crystal, method, r(Hf-Br) between the central atom and the ligand [Å], r(Hf-O) between the central atom and the ligand [Å], IAO atomic charge at the Hf centre [e], Bader partial charge on the Hf centre [e]
gaseous HfBr(OMe)3, PBE0-D3(BJ), 2.526, 1.896, 1.47, 2.60